r²SCAN run on Y solute at the bcc Mo Σ5 (001) twist grain boundary, one solute per 0.99 nm² of GB, occupying the Mo site that is most compressed (remark: this method missed its lab check) finished: energy change on moving the solute from a substitutional site in bulk Mo to the segregation site = -0.02 eV